First-principles data

r2SCAN+U run on triclinic Ca3Mg2Fe(CO3)6 (space group P-1) finished: B/G ratio = 2.34, speed of sound (longitudinal) = 7.19 km s⁻¹, shear-wave speed cs = 3.75 km s⁻¹, Debye velocity = 4.20 km s⁻¹, characteristic Debye temperature Θ = 566 K, κph,min = 1.7 W/m-K
r2SCAN+rVV10 run on triclinic BOS (space group P1) finished: energy above the convex hull = 86 meV atom⁻¹, E_coh = 5.57 eV per atom, D_calc = 2.22 g/cm^3